Relaxed structures from a DFT study of these cases:
- diethylzinc adsorbed on a full inhibitor layer of (dimethylamino)trimethylsilane (bound by SiMe3(NMe2) + H* → SiC3H9* + C2H7N; 2.5 per nm²) on amorphous HfO2 with 6.7 OH per nm²
- the reaction O-H* + ZnEt2 → O-ZnEt* + C2H6 (ZnEt2 = diethylzinc) at a full inhibitor layer of (dimethylamino)trimethylsilane (bound by SiMe3(NMe2) + H* → SiC3H9* + C2H7N; 2.5 per nm²) on amorphous HfO2 with 6.7 OH per nm²
- the reaction O-[C3H9Si]* + ZnEt2 → O-ZnEt* + [C3H9Si]Et (ZnEt2 = diethylzinc) at a full inhibitor layer of (dimethylamino)trimethylsilane (bound by SiMe3(NMe2) + H* → SiC3H9* + C2H7N; 2.5 per nm²) on amorphous HfO2 with 6.7 OH per nm²
- diethylzinc adsorbed on a full inhibitor layer of (dimethylamino)trimethylsilane (bound by SiMe3(NMe2) + H* → SiC3H9* + C2H7N; 2.5 per nm²), less one molecule per cell, on amorphous HfO2 with 6.7 OH per nm²
- the reaction O-H* + ZnEt2 → O-ZnEt* + C2H6 (ZnEt2 = diethylzinc) at a full inhibitor layer of (dimethylamino)trimethylsilane (bound by SiMe3(NMe2) + H* → SiC3H9* + C2H7N; 2.5 per nm²), less one molecule per cell, on amorphous HfO2 with 6.7 OH per nm²
- the reaction O-[C3H9Si]* + ZnEt2 → O-ZnEt* + [C3H9Si]Et (ZnEt2 = diethylzinc) at a full inhibitor layer of (dimethylamino)trimethylsilane (bound by SiMe3(NMe2) + H* → SiC3H9* + C2H7N; 2.5 per nm²), less one molecule per cell, on amorphous HfO2 with 6.7 OH per nm²

They can include metastable forms and reference structures, such as a clean host or a free molecule. Learned potentials proposed many of the starting structures, and made any amorphous part.

A slab (C10H40Hf28O63Si2Zn), relaxed in r2SCAN+rVV10 with the first 49 atoms held:
144
Lattice="11.0452 0 0 -0.3012 10.8186 0 0 0 30" pbc="T T F"
H 3.936 6.808 6
O 4.147 7.473 6.655
H 0.503 1.544 7.021
H 2.618 3.776 7.005
O 1.034 0.885 7.479
O 1.971 3.436 7.627
H 6.892 8.544 7.691
O 1.544 9.102 7.87
O 9.528 8.735 8.066
Hf 3.057 7.979 8.209
H 4.377 10.627 8.22
O 2.018 6.307 8.3
O 4.565 9.685 8.312
O 6.901 8.257 8.61
Hf -0.088 9.996 8.559
O 10.165 4.413 8.75
Hf 2.333 1.742 8.914
O 4.261 1.958 8.916
Hf 1.026 4.792 8.981
H 6.879 6.044 8.958
O 9.872 0.572 9.287
O 6.962 5.309 9.578
O 7.571 2.533 9.751
Hf 8.725 8.243 9.782
O 1.72 0.124 9.932
Hf 5.617 9.168 10.042
O 1.548 3.061 10.13
Hf 8.717 4.309 10.109
O 3.958 7.954 10.117
Hf 5.618 2.347 10.356
O 9.403 6.454 10.389
O 10.53 9.066 10.431
O 5.564 0.263 10.567
Hf 8.797 1.012 10.78
O 7.66 9.826 10.836
O 0.983 5.385 10.872
O 5.046 4.194 10.951
O 6.887 7.56 10.973
O 9.74 2.813 11.216
Hf 6.206 5.764 11.69
O 1.466 8.172 11.661
Hf 0.733 10.249 11.7
Hf -0.152 6.857 11.828
Hf 0.517 3.438 11.92
O 7.726 4.499 11.956
O 4.279 2.079 12.061
O 6.846 1.814 12.203
Hf 3.387 7.977 12.179
O 5.192 9.052 12.168
O 9.966 0.161 12.255
O 0.988 1.477 12.334
O 4.176 6.114 12.339
O 2.796 10.175 12.542
Hf 5.174 0.307 12.626
O 10.298 5.044 12.594
Hf 7.385 8.702 12.744
Hf 4.035 3.991 12.781
O 9.399 8.096 12.785
O 2.091 3.885 13.158
O 6.74 6.883 13.471
O 6.695 10.462 13.494
Hf 7.48 3.127 13.619
O 5.78 4.259 13.618
O 0.457 9.883 13.739
O 0.372 6.896 13.931
Hf 10.791 1.063 13.983
O -0.069 3.153 14.212
O 2.988 8.117 14.239
O 8.864 1.728 14.251
O 4.417 0.196 14.494
Hf 10.208 5.157 14.576
Hf 2.273 10.106 14.732
O 8.269 4.685 14.811
Hf 10.126 8.591 14.756
O 7.95 8.767 14.829
H 5.778 4.852 14.962
O 3.199 5.194 15.034
O 1.579 1.225 15.055
O 6.577 1.875 15.103
Hf 7.92 0.136 15.151
O 3.911 2.862 15.25
Hf 1.86 3.326 15.154
Hf 7.379 6.691 15.374
Hf 1.94 6.77 15.365
O 9.636 10.528 15.366
O 9.421 6.827 15.609
O 0.741 5.054 15.786
O 5.86 5.295 15.882
O 0.977 8.608 15.946
Hf 4.933 1.326 16.08
O 3.15 10.655 16.655
O 6.226 10.688 16.682
Hf 4.16 4.643 16.84
O 6.452 7.781 16.8
H 6.133 9.741 16.925
H 10.3 2.819 17.06
O 2.986 6.484 17.15
O 2.336 3.564 17.237
H 5.822 7.313 17.361
H 0.175 1.362 17.476
H 9.078 8.566 17.475
H 2.753 10.41 17.499
O 4.994 2.754 17.616
C 10.874 2.329 17.855
H 7.802 4.609 17.903
H 3.021 6.96 17.984
Zn 0.55 8.984 18.027
H 9.395 10.209 17.97
C 9.64 9.165 18.201
H 0.021 5.544 18.312
H 8.008 6.341 18.278
H 5.344 2.794 18.51
Si 1.244 3.386 18.476
O 4.915 5.341 18.552
H 3.144 8.775 18.642
H 10.173 2.129 18.672
C 7.795 5.356 18.705
C 0.618 5.037 19.073
C 2.214 9.122 19.118
H 1.459 5.682 19.336
H 2.389 10.195 19.299
H 8.621 5.12 19.382
H 2.605 1.595 19.511
Si 6.157 5.334 19.615
C 9.137 8.825 19.609
H 8.051 8.949 19.704
C 2.147 2.524 19.86
H 9.366 7.792 19.887
H 0.006 4.918 19.971
H 6.474 2.876 20.127
H 5.932 7.735 20.14
H 2.945 3.166 20.241
H 1.984 7.382 20.433
H 9.602 9.465 20.365
C 2.071 8.469 20.502
H 1.486 2.281 20.695
C 6.123 3.768 20.659
C 5.978 6.816 20.731
H 1.172 8.818 21.015
H 5.131 3.557 21.064
H 2.925 8.681 21.154
H 5.054 6.75 21.313
H 6.812 6.916 21.429
H 6.8 3.887 21.51

A slab (C6H30Hf28O63Si2), relaxed in r2SCAN+rVV10 with the first 49 atoms held:
129
Lattice="11.0452 0 0 -0.3012 10.8186 0 0 0 30" pbc="T T F"
H 3.936 6.808 6
O 4.147 7.473 6.655
H 0.503 1.544 7.021
H 2.618 3.776 7.005
O 1.034 0.885 7.479
O 1.971 3.436 7.627
H 6.892 8.544 7.691
O 1.544 9.102 7.87
O 9.528 8.735 8.066
Hf 3.057 7.979 8.209
H 4.377 10.627 8.22
O 2.018 6.307 8.3
O 4.565 9.685 8.312
O 6.901 8.257 8.61
Hf -0.088 9.996 8.559
O 10.165 4.413 8.75
Hf 2.333 1.742 8.914
O 4.261 1.958 8.916
Hf 1.026 4.792 8.981
H 6.879 6.044 8.958
O 9.872 0.572 9.287
O 6.962 5.309 9.578
O 7.571 2.533 9.751
Hf 8.725 8.243 9.782
O 1.72 0.124 9.932
Hf 5.617 9.168 10.042
O 1.548 3.061 10.13
Hf 8.717 4.309 10.109
O 3.958 7.954 10.117
Hf 5.618 2.347 10.356
O 9.403 6.454 10.389
O 10.53 9.066 10.431
O 5.564 0.263 10.567
Hf 8.797 1.012 10.78
O 7.66 9.826 10.836
O 0.983 5.385 10.872
O 5.046 4.194 10.951
O 6.887 7.56 10.973
O 9.74 2.813 11.216
Hf 6.206 5.764 11.69
O 1.466 8.172 11.661
Hf 0.733 10.249 11.7
Hf -0.152 6.857 11.828
Hf 0.517 3.438 11.92
O 7.726 4.499 11.956
O 4.279 2.079 12.061
O 6.846 1.814 12.203
Hf 3.387 7.977 12.179
O 5.192 9.052 12.168
O 9.959 0.168 12.264
O 0.986 1.482 12.342
O 4.176 6.114 12.341
O 2.792 10.179 12.546
Hf 5.16 0.3 12.63
O 10.295 5.041 12.596
Hf 7.387 8.703 12.741
Hf 4.038 3.985 12.795
O 9.406 8.097 12.787
O 2.087 3.912 13.157
O 6.746 6.89 13.469
O 6.697 10.465 13.484
Hf 7.49 3.136 13.601
O 5.796 4.278 13.606
O 0.448 9.908 13.73
O 0.379 6.884 13.921
Hf 10.792 1.068 13.992
O -0.065 3.162 14.221
O 3.005 8.108 14.24
O 8.866 1.735 14.263
O 4.443 0.114 14.523
Hf 10.221 5.162 14.58
Hf 10.151 8.603 14.75
O 8.281 4.703 14.81
O 7.95 8.774 14.83
Hf 2.249 10.081 14.755
H 5.794 4.88 14.927
Hf 7.913 0.141 15.139
O 1.575 1.234 15.07
O 6.563 1.88 15.071
O 3.913 2.859 15.141
Hf 1.862 3.341 15.145
O 3.198 5.211 15.054
Hf 7.412 6.704 15.37
Hf 1.915 6.811 15.382
O 9.631 10.529 15.398
O 9.451 6.848 15.627
O 0.747 5.061 15.808
O 5.872 5.322 15.852
O 0.989 8.627 15.869
Hf 4.909 1.357 16.03
O 3.109 10.701 16.696
O 6.228 10.73 16.69
Hf 4.182 4.711 16.82
O 6.567 7.727 16.887
H 6.118 9.797 16.957
H 10.296 3.021 17.225
O 2.404 3.54 17.222
O 2.994 6.512 17.165
H 0.11 1.473 17.359
H 5.929 7.246 17.429
H 2.509 10.746 17.445
O 5.031 2.813 17.56
H 7.63 4.093 17.832
C 10.904 2.398 17.889
H 3.109 6.975 17.997
H 8.253 5.723 18.105
H 5.557 2.844 18.362
Si 1.381 3.297 18.502
O 4.985 5.466 18.509
C 7.813 4.851 18.6
H 0.428 5.577 18.563
H 10.269 2.125 18.737
H 2.589 1.279 19.325
H 8.577 4.461 19.279
C 0.913 4.92 19.288
Si 6.255 5.33 19.531
C 2.283 2.238 19.749
H 1.794 5.433 19.681
H 6.729 7.751 19.682
H 3.186 2.743 20.098
H 0.224 4.762 20.122
H 5.817 2.996 20.421
C 6.551 6.952 20.406
H 1.658 2.031 20.621
C 5.869 4.015 20.817
H 5.699 7.238 21.027
H 7.432 6.892 21.053
H 4.908 4.223 21.294
H 6.63 4.006 21.601

A slab (C6H30Hf28O63Si2), relaxed in r2SCAN+rVV10 with the first 49 atoms held:
129
Lattice="11.0452 0 0 -0.3012 10.8186 0 0 0 30" pbc="T T F"
H 3.936 6.808 6
O 4.147 7.473 6.655
H 0.503 1.544 7.021
H 2.618 3.776 7.005
O 1.034 0.885 7.479
O 1.971 3.436 7.627
H 6.892 8.544 7.691
O 1.544 9.102 7.87
O 9.528 8.735 8.066
Hf 3.057 7.979 8.209
H 4.377 10.627 8.22
O 2.018 6.307 8.3
O 4.565 9.685 8.312
O 6.901 8.257 8.61
Hf -0.088 9.996 8.559
O 10.165 4.413 8.75
Hf 2.333 1.742 8.914
O 4.261 1.958 8.916
Hf 1.026 4.792 8.981
H 6.879 6.044 8.958
O 9.872 0.572 9.287
O 6.962 5.309 9.578
O 7.571 2.533 9.751
Hf 8.725 8.243 9.782
O 1.72 0.124 9.932
Hf 5.617 9.168 10.042
O 1.548 3.061 10.13
Hf 8.717 4.309 10.109
O 3.958 7.954 10.117
Hf 5.618 2.347 10.356
O 9.403 6.454 10.389
O 10.53 9.066 10.431
O 5.564 0.263 10.567
Hf 8.797 1.012 10.78
O 7.66 9.826 10.836
O 0.983 5.385 10.872
O 5.046 4.194 10.951
O 6.887 7.56 10.973
O 9.74 2.813 11.216
Hf 6.206 5.764 11.69
O 1.466 8.172 11.661
Hf 0.733 10.249 11.7
Hf -0.152 6.857 11.828
Hf 0.517 3.438 11.92
O 7.726 4.499 11.956
O 4.279 2.079 12.061
O 6.846 1.814 12.203
Hf 3.387 7.977 12.179
O 5.192 9.052 12.168
O 9.967 0.176 12.261
O 0.996 1.491 12.351
O 4.181 6.123 12.351
Hf 5.162 0.299 12.629
O 10.29 5.045 12.6
O 2.786 10.186 12.552
Hf 7.386 8.702 12.742
Hf 4.043 3.956 12.822
O 9.408 8.104 12.792
O 2.075 3.993 13.152
O 6.751 6.897 13.473
O 6.703 10.469 13.481
Hf 7.492 3.151 13.59
O 5.812 4.312 13.608
O 0.446 9.914 13.733
O 0.382 6.884 13.924
Hf 10.786 1.071 13.993
O -0.058 3.163 14.21
O 3 8.111 14.243
O 8.861 1.744 14.273
O 4.469 0.063 14.527
Hf 10.233 5.162 14.585
O 8.292 4.706 14.828
Hf 10.147 8.613 14.751
O 7.945 8.778 14.838
Hf 2.25 10.082 14.756
O 3.879 2.803 14.874
H 5.794 4.891 14.948
O 6.544 1.901 15.04
Hf 7.898 0.153 15.142
O 1.557 1.237 15.084
Hf 1.873 3.338 15.111
O 3.221 5.233 15.117
Hf 7.433 6.712 15.375
Hf 1.904 6.822 15.378
O 9.62 10.536 15.4
O 9.469 6.852 15.628
O 0.764 5.045 15.815
O 5.88 5.338 15.873
O 0.989 8.639 15.87
Hf 4.858 1.426 15.955
O 6.507 0.003 16.695
O 3.101 10.77 16.69
Hf 4.188 4.837 16.881
O 6.666 7.679 16.955
H 6.068 9.917 17.024
O 2.542 3.451 17.17
O 2.937 6.58 17.203
H 0.014 1.609 17.296
H 2.795 0.059 17.426
O 5.133 2.947 17.448
H 10.398 3.26 17.379
H 6.055 7.206 17.534
H 6.043 3.082 17.736
C 10.965 2.501 17.924
H 3.026 7.086 18.012
H 7.829 4.764 18.072
Si 1.585 3.129 18.496
O 4.97 5.602 18.56
H 10.37 2.219 18.798
H 0.893 5.46 18.899
H 7.457 3.367 19.099
C 7.578 4.456 19.092
H 2.07 0.797 19.257
H 3.504 1.831 19.397
C 2.419 1.8 19.52
C 1.396 4.691 19.49
H 7.122 7.615 19.627
H 8.455 4.665 19.712
H 2.367 5.083 19.805
Si 6.07 5.375 19.752
H 0.805 4.507 20.391
C 6.619 7.034 20.404
H 2.202 1.934 20.583
H 4.941 3.403 20.734
H 5.766 7.616 20.76
C 5.295 4.363 21.118
H 7.315 6.918 21.239
H 4.439 4.881 21.559
H 6.008 4.158 21.921

A slab (C10H40Hf28O63Si2Zn), relaxed in r2SCAN+rVV10 with the first 49 atoms held:
144
Lattice="11.0452 0 0 -0.3012 10.8186 0 0 0 30" pbc="T T F"
H 3.936 6.808 6
O 4.147 7.473 6.655
H 0.503 1.544 7.021
H 2.618 3.776 7.005
O 1.034 0.885 7.479
O 1.971 3.436 7.627
H 6.892 8.544 7.691
O 1.544 9.102 7.87
O 9.528 8.735 8.066
Hf 3.057 7.979 8.209
H 4.377 10.627 8.22
O 2.018 6.307 8.3
O 4.565 9.685 8.312
O 6.901 8.257 8.61
Hf -0.088 9.996 8.559
O 10.165 4.413 8.75
Hf 2.333 1.742 8.914
O 4.261 1.958 8.916
Hf 1.026 4.792 8.981
H 6.879 6.044 8.958
O 9.872 0.572 9.287
O 6.962 5.309 9.578
O 7.571 2.533 9.751
Hf 8.725 8.243 9.782
O 1.72 0.124 9.932
Hf 5.617 9.168 10.042
O 1.548 3.061 10.13
Hf 8.717 4.309 10.109
O 3.958 7.954 10.117
Hf 5.618 2.347 10.356
O 9.403 6.454 10.389
O 10.53 9.066 10.431
O 5.564 0.263 10.567
Hf 8.797 1.012 10.78
O 7.66 9.826 10.836
O 0.983 5.385 10.872
O 5.046 4.194 10.951
O 6.887 7.56 10.973
O 9.74 2.813 11.216
Hf 6.206 5.764 11.69
O 1.466 8.172 11.661
Hf 0.733 10.249 11.7
Hf -0.152 6.857 11.828
Hf 0.517 3.438 11.92
O 7.726 4.499 11.956
O 4.279 2.079 12.061
O 6.846 1.814 12.203
Hf 3.387 7.977 12.179
O 5.192 9.052 12.168
O 9.943 0.169 12.272
O 0.975 1.475 12.338
O 4.176 6.115 12.334
O 2.786 10.176 12.549
Hf 5.165 0.306 12.64
O 10.294 5.039 12.592
Hf 7.39 8.704 12.747
Hf 4.037 3.994 12.784
O 9.401 8.095 12.808
O 2.095 3.877 13.156
O 6.754 6.878 13.465
O 6.7 10.458 13.48
Hf 7.484 3.132 13.593
O 5.79 4.29 13.601
O 0.44 9.899 13.732
O 0.386 6.871 13.922
Hf 10.784 1.067 13.993
O -0.056 3.161 14.217
O 3.012 8.097 14.239
O 8.872 1.766 14.288
O 4.437 0.102 14.526
Hf 10.242 5.155 14.577
O 8.282 4.719 14.798
Hf 10.155 8.598 14.769
Hf 2.249 10.072 14.75
H 5.783 4.875 14.922
O 7.92 8.744 14.878
O 6.518 1.886 14.98
O 3.211 5.175 15.034
Hf 7.89 0.17 15.142
O 1.567 1.222 15.066
Hf 1.879 3.315 15.156
O 3.924 2.844 15.261
Hf 7.425 6.654 15.34
Hf 1.94 6.787 15.386
O 9.614 10.522 15.393
O 9.452 6.833 15.634
O 0.763 5.055 15.804
O 5.875 5.304 15.855
O 0.992 8.604 15.87
Hf 4.978 1.267 16.081
O 3.096 10.68 16.687
O 6.291 10.785 16.697
Hf 4.188 4.61 16.806
O 6.522 7.632 16.95
H 10.189 3.194 17.17
O 3.034 6.451 17.156
H 10.979 1.608 17.296
O 2.357 3.534 17.25
H 2.501 10.713 17.44
H 5.943 7.057 17.476
O 5.017 2.731 17.595
C 10.76 2.538 17.833
H 7.893 4.544 17.796
Zn 6.985 9.374 17.818
H 3.121 6.903 17.998
H 10.052 9.891 17.953
H 9.799 8.171 18.199
H 4.28 8.776 18.268
H 8.201 6.191 18.389
H 5.439 2.753 18.457
Si 1.279 3.333 18.489
O 5.036 5.339 18.511
H 0.443 5.657 18.606
H 10.103 2.276 18.668
C 7.918 5.178 18.689
C 9.739 9.148 18.691
H 2.758 9.057 19.095
C 8.332 9.432 19.237
H 4.639 0.225 19.335
H 2.207 1.169 19.281
H 8.717 4.8 19.334
C 0.919 4.967 19.307
C 3.833 8.932 19.255
H 10.495 9.145 19.487
Si 6.263 5.132 19.569
C 2.046 2.156 19.723
H 1.842 5.429 19.669
H 8.308 10.415 19.719
H 3.978 8.025 19.847
H 6.582 2.624 19.905
H 8.082 8.704 20.013
C 4.437 10.146 19.951
H 3.015 2.522 20.071
H 0.256 4.84 20.167
H 5.502 10.004 20.154
H 6.205 7.459 20.425
C 6.166 3.472 20.464
H 1.404 2.02 20.597
H 5.151 3.216 20.777
C 6.179 6.464 20.875
H 3.945 10.345 20.904
H 6.771 3.537 21.373
H 5.258 6.386 21.459
H 7.02 6.396 21.569

A slab (C8H34Hf28O63Si2Zn), relaxed in r2SCAN+rVV10 with the first 49 atoms held:
136
Lattice="11.0452 0 0 -0.3012 10.8186 0 0 0 30" pbc="T T F"
H 3.936 6.808 6
O 4.147 7.473 6.655
H 0.503 1.544 7.021
H 2.618 3.776 7.005
O 1.034 0.885 7.479
O 1.971 3.436 7.627
H 6.892 8.544 7.691
O 1.544 9.102 7.87
O 9.528 8.735 8.066
Hf 3.057 7.979 8.209
H 4.377 10.627 8.22
O 2.018 6.307 8.3
O 4.565 9.685 8.312
O 6.901 8.257 8.61
Hf -0.088 9.996 8.559
O 10.165 4.413 8.75
Hf 2.333 1.742 8.914
O 4.261 1.958 8.916
Hf 1.026 4.792 8.981
H 6.879 6.044 8.958
O 9.872 0.572 9.287
O 6.962 5.309 9.578
O 7.571 2.533 9.751
Hf 8.725 8.243 9.782
O 1.72 0.124 9.932
Hf 5.617 9.168 10.042
O 1.548 3.061 10.13
Hf 8.717 4.309 10.109
O 3.958 7.954 10.117
Hf 5.618 2.347 10.356
O 9.403 6.454 10.389
O 10.53 9.066 10.431
O 5.564 0.263 10.567
Hf 8.797 1.012 10.78
O 7.66 9.826 10.836
O 0.983 5.385 10.872
O 5.046 4.194 10.951
O 6.887 7.56 10.973
O 9.74 2.813 11.216
Hf 6.206 5.764 11.69
O 1.466 8.172 11.661
Hf 0.733 10.249 11.7
Hf -0.152 6.857 11.828
Hf 0.517 3.438 11.92
O 7.726 4.499 11.956
O 4.279 2.079 12.061
O 6.846 1.814 12.203
Hf 3.387 7.977 12.179
O 5.192 9.052 12.168
O 9.944 0.169 12.272
O 0.975 1.475 12.338
O 4.176 6.115 12.334
O 2.788 10.177 12.549
Hf 5.161 0.305 12.642
O 10.295 5.038 12.592
Hf 7.389 8.705 12.746
Hf 4.036 3.995 12.782
O 9.401 8.096 12.806
O 2.095 3.874 13.157
O 6.752 6.878 13.463
O 6.697 10.457 13.48
Hf 7.482 3.13 13.594
O 5.789 4.288 13.603
O 0.442 9.899 13.732
O 0.384 6.871 13.92
Hf 10.785 1.066 13.994
O -0.056 3.159 14.219
O 3.011 8.098 14.238
O 8.872 1.766 14.286
O 4.436 0.106 14.532
Hf 10.241 5.153 14.577
O 8.281 4.717 14.798
Hf 10.154 8.598 14.767
Hf 2.249 10.073 14.757
H 5.787 4.87 14.926
O 7.922 8.745 14.875
O 6.517 1.883 14.981
O 3.211 5.175 15.032
Hf 7.891 0.17 15.14
O 1.569 1.218 15.072
Hf 1.879 3.315 15.158
O 3.923 2.84 15.271
Hf 7.424 6.653 15.335
Hf 1.937 6.789 15.382
O 9.615 10.522 15.394
O 9.451 6.831 15.632
O 0.764 5.054 15.802
O 5.879 5.301 15.858
O 0.99 8.603 15.868
Hf 4.981 1.267 16.09
O 3.109 10.661 16.703
O 6.302 10.789 16.703
Hf 4.187 4.614 16.803
O 6.515 7.635 16.936
O 3.029 6.465 17.147
H 10.184 3.222 17.207
H 10.969 1.63 17.296
O 2.358 3.539 17.252
H 5.922 7.065 17.451
H 2.511 10.698 17.454
O 5.036 2.743 17.596
Zn 6.996 9.371 17.812
C 10.761 2.552 17.851
H 7.897 4.58 18.019
H 3.096 6.891 18.003
H 10.052 9.827 17.957
H 9.764 8.105 18.144
H 5.472 2.782 18.45
Si 1.289 3.337 18.499
O 4.997 5.361 18.506
H 8.132 6.27 18.502
H 0.479 5.67 18.615
H 10.115 2.279 18.691
C 9.729 9.065 18.671
C 7.859 5.276 18.864
C 8.331 9.359 19.238
H 2.173 1.159 19.3
C 0.932 4.97 19.321
H 10.49 9.018 19.46
H 8.629 4.969 19.577
Si 6.157 5.249 19.65
C 2.071 2.162 19.723
H 1.851 5.419 19.709
H 8.333 10.322 19.759
H 3.069 2.502 20.008
H 8.068 8.605 19.985
H 6.4 2.76 20.109
H 0.246 4.844 20.163
H 5.935 7.625 20.32
H 1.473 2.072 20.633
C 6.017 3.646 20.627
C 5.941 6.666 20.846
H 4.99 3.443 20.94
H 4.993 6.577 21.383
H 6.618 3.733 21.537
H 6.743 6.705 21.587

A slab (C6H30Hf28O63Si2), relaxed in r2SCAN+rVV10 with the first 49 atoms held:
129
Lattice="11.0452 0 0 -0.3012 10.8186 0 0 0 30" pbc="T T F"
H 3.936 6.808 6
O 4.147 7.473 6.655
H 0.503 1.544 7.021
H 2.618 3.776 7.005
O 1.034 0.885 7.479
O 1.971 3.436 7.627
H 6.892 8.544 7.691
O 1.544 9.102 7.87
O 9.528 8.735 8.066
Hf 3.057 7.979 8.209
H 4.377 10.627 8.22
O 2.018 6.307 8.3
O 4.565 9.685 8.312
O 6.901 8.257 8.61
Hf -0.088 9.996 8.559
O 10.165 4.413 8.75
Hf 2.333 1.742 8.914
O 4.261 1.958 8.916
Hf 1.026 4.792 8.981
H 6.879 6.044 8.958
O 9.872 0.572 9.287
O 6.962 5.309 9.578
O 7.571 2.533 9.751
Hf 8.725 8.243 9.782
O 1.72 0.124 9.932
Hf 5.617 9.168 10.042
O 1.548 3.061 10.13
Hf 8.717 4.309 10.109
O 3.958 7.954 10.117
Hf 5.618 2.347 10.356
O 9.403 6.454 10.389
O 10.53 9.066 10.431
O 5.564 0.263 10.567
Hf 8.797 1.012 10.78
O 7.66 9.826 10.836
O 0.983 5.385 10.872
O 5.046 4.194 10.951
O 6.887 7.56 10.973
O 9.74 2.813 11.216
Hf 6.206 5.764 11.69
O 1.466 8.172 11.661
Hf 0.733 10.249 11.7
Hf -0.152 6.857 11.828
Hf 0.517 3.438 11.92
O 7.726 4.499 11.956
O 4.279 2.079 12.061
O 6.846 1.814 12.203
Hf 3.387 7.977 12.179
O 5.192 9.052 12.168
O 9.968 0.179 12.263
O 0.997 1.493 12.352
O 4.18 6.123 12.352
Hf 5.158 0.299 12.63
O 10.286 5.042 12.596
O 2.785 10.191 12.552
Hf 7.381 8.691 12.748
Hf 4.044 3.956 12.825
O 9.405 8.104 12.796
O 2.073 4 13.149
O 6.752 6.889 13.474
O 6.711 10.467 13.472
Hf 7.482 3.153 13.589
O 5.807 4.316 13.623
O 0.444 9.914 13.73
O 0.385 6.881 13.914
Hf 10.789 1.072 13.995
O -0.054 3.163 14.215
O 3.002 8.11 14.237
O 8.862 1.751 14.277
O 4.479 0.038 14.534
Hf 10.24 5.159 14.58
Hf 10.15 8.614 14.745
O 8.294 4.707 14.838
Hf 2.248 10.084 14.757
O 3.871 2.787 14.859
O 7.927 8.766 14.857
O 6.538 1.887 15.017
H 5.74 4.943 14.988
Hf 7.892 0.16 15.13
O 1.562 1.23 15.08
Hf 1.877 3.35 15.115
O 3.205 5.213 15.136
Hf 7.458 6.673 15.385
Hf 1.915 6.817 15.368
O 9.611 10.531 15.395
O 9.485 6.85 15.621
O 0.756 5.052 15.818
Hf 4.852 1.433 15.945
O 5.841 5.399 15.9
O 0.985 8.639 15.863
O 6.503 0.017 16.706
O 3.102 10.768 16.695
Hf 4.172 4.85 16.943
H 5.962 9.958 17.033
O 6.9 7.486 17.14
H 10.486 2.796 17.245
O 2.512 3.491 17.172
O 2.99 6.655 17.17
H 2.781 0.058 17.419
O 5.107 2.925 17.423
H 0.324 1.283 17.476
H 7.51 8.112 17.54
C 0.058 2.23 17.953
H 5.849 3.016 18.025
H 3.041 7.202 17.956
Si 1.547 3.217 18.505
H 0.425 5.414 18.501
H 10.469 2.006 18.816
O 4.69 5.322 18.782
H 4.943 8.35 18.813
C 0.997 4.84 19.233
H 2.879 1.292 19.382
H 7.481 6.449 19.364
H 1.856 5.439 19.542
C 2.561 2.27 19.75
C 4.585 8.002 19.785
H 3.495 8.105 19.82
H 3.463 2.838 19.992
H 0.369 4.678 20.114
Si 5.133 6.229 20.066
C 6.983 6.141 20.285
H 7.296 5.118 20.515
H 4.982 8.674 20.551
H 2.003 2.111 20.677
H 7.328 6.781 21.101
H 3.213 5.582 21.524
C 4.303 5.562 21.604
H 4.601 4.527 21.79
H 4.581 6.147 22.484
